Simulation summary

rev-vdW-DF2 run on monoclinic CuSb4AlTe8 [#12], 2D sheet, 1 layer finished: mean nearest-neighbor separation = 2.880 angstrom, distance between the outermost atomic planes = 10.72 angstrom, cell length a = 4.224 angstrom, lattice parameter b = 7.262 angstrom
PBEsol run on rh-diindium trioxide, (0001) face, 9.7 Å film finished: mean nearest-neighbor separation = 2.082 angstrom, geometric slab thickness excluding atomic radii = 7.358 angstrom, minimum distance between any two atoms = 1.993 angstrom
PBEsol run on trigonal ZrSiC2 [#156], (11-20) face, 6.6 Å film finished: mean nearest-neighbor separation = 1.942 angstrom, geometric slab thickness excluding atomic radii = 4.996 angstrom, minimum distance between any two atoms = 1.777 angstrom
LDA run on rhombohedral ordered Ga0.5Al0.5Sb [#160], (11-20) face, 4.3 Å film finished: mean nearest-neighbor separation = 2.592 angstrom, geometric slab thickness excluding atomic radii = 2.770 angstrom, minimum distance between any two atoms = 2.577 angstrom
rev-vdW-DF2 run on NiSBr [Pmmn], sheet, 2 layers finished: mean nearest-neighbor separation = 2.301 angstrom, distance between the outermost atomic planes = 13.10 angstrom, average spacing between neighboring layers = 7.731 angstrom
PBEsol run on MoPt2-type VNi2, (010) face, 8.8 Å film finished: mean nearest-neighbor separation = 2.458 angstrom, geometric slab thickness excluding atomic radii = 7.024 angstrom, minimum distance between any two atoms = 2.426 angstrom
PBE run on monoclinic ordered Ge0.25Si0.75C [#8], (010) face, 5.7 Å film finished: mean nearest-neighbor separation = 1.721 angstrom, geometric slab thickness excluding atomic radii = 6.336 angstrom, minimum distance between any two atoms = 1.312 angstrom
PBE+D3(BJ) run on monoclinic NbSnS2Se2 [#8], 2D sheet, 1 layer finished: mean nearest-neighbor separation = 2.528 angstrom, distance between the outermost atomic planes = 3.087 angstrom, cell length a = 3.585 angstrom, lattice parameter b = 6.593 angstrom
PBEsol run on δ-AuSn [P63/mmc], (11-20) surface, 8.7 Å film finished: mean nearest-neighbor separation = 2.801 angstrom, geometric slab thickness excluding atomic radii = 6.553 angstrom, minimum distance between any two atoms = 2.786 angstrom
PBE+D3(BJ) run on monoclinic Bi2Sb4Se6Te3 [#12], 2D sheet, 2 layers finished: mean nearest-neighbor separation = 2.874 angstrom, distance between the outermost atomic planes = 16.97 angstrom, average spacing between neighboring layers = 9.658 angstrom
PBEsol run on orthorhombic Hf2CSi [#31], (100) face, 4.8 Å film finished: mean nearest-neighbor separation = 2.239 angstrom, geometric slab thickness excluding atomic radii = 3.186 angstrom, minimum distance between any two atoms = 2.034 angstrom
PBEsol run on tetragonal La3Ni2B2N3 [#139], (100) face, 7.4 Å film finished: mean nearest-neighbor separation = 1.951 angstrom, geometric slab thickness excluding atomic radii = 5.739 angstrom, minimum distance between any two atoms = 1.388 angstrom
PBE run on wurtzite zinc monoselenide [#186], (10-10) face, 7.0 Å film finished: mean nearest-neighbor separation = 2.403 angstrom, geometric slab thickness excluding atomic radii = 5.110 angstrom, minimum distance between any two atoms = 2.359 angstrom
PBE run on orthorhombic AlB2N3 [#44], (100) face, 4.1 Å film finished: mean nearest-neighbor separation = 1.554 angstrom, geometric slab thickness excluding atomic radii = 2.862 angstrom, minimum distance between any two atoms = 1.455 angstrom
PBE run on hexagonal ordered Mg1.5Zn0.5In [#189], (010) face, 9.9 Å film finished: mean nearest-neighbor separation = 2.980 angstrom, geometric slab thickness excluding atomic radii = 8.165 angstrom, minimum distance between any two atoms = 2.912 angstrom
PBEsol run on monoclinic PtPdSe2S2 [#14], (001) face, 5.6 Å film finished: mean nearest-neighbor separation = 2.284 angstrom, geometric slab thickness excluding atomic radii = 4.022 angstrom, minimum distance between any two atoms = 2.137 angstrom
r2SCAN run on orthorhombic Ti2PtNiSi2 [#31], (100) face, 3.7 Å film finished: mean nearest-neighbor separation = 2.401 angstrom, geometric slab thickness excluding atomic radii = 2.473 angstrom, minimum distance between any two atoms = 2.324 angstrom
LDA run on Ni2Al5 [R-3m], (11-20) surface, 5.6 Å film finished: mean nearest-neighbor separation = 2.390 angstrom, geometric slab thickness excluding atomic radii = 4.381 angstrom, minimum distance between any two atoms = 2.286 angstrom
PBEsol run on RuCoNiCu [I-4m2], (100) surface, 3.6 Å film finished: mean nearest-neighbor separation = 2.332 angstrom, geometric slab thickness excluding atomic radii = 3.062 angstrom, minimum distance between any two atoms = 2.264 angstrom
PBEsol run on alpha-quartz SiO2 [P3221], (0001) surface, 10.9 Å film finished: mean nearest-neighbor separation = 1.598 angstrom, geometric slab thickness excluding atomic radii = 9.995 angstrom, minimum distance between any two atoms = 1.520 angstrom
PBE run on η-AuSn4 [#68], (001) face, 10.0 Å film finished: mean nearest-neighbor separation = 2.823 angstrom, geometric slab thickness excluding atomic radii = 8.924 angstrom, minimum distance between any two atoms = 2.766 angstrom
PBE run on In2CS [R3m], (11-20) surface, 11.5 Å film finished: mean nearest-neighbor separation = 2.272 angstrom, geometric slab thickness excluding atomic radii = 10.05 angstrom, minimum distance between any two atoms = 2.123 angstrom
PBEsol run on rhombohedral Y2CSe [#166], (11-20) face, 7.4 Å film finished: mean nearest-neighbor separation = 2.424 angstrom, geometric slab thickness excluding atomic radii = 6.165 angstrom, minimum distance between any two atoms = 2.263 angstrom
r2SCAN run on rock salt yttrium(III) nitride, (110) face, 10.3 Å film finished: mean nearest-neighbor separation = 2.281 angstrom, geometric slab thickness excluding atomic radii = 8.439 angstrom, minimum distance between any two atoms = 2.247 angstrom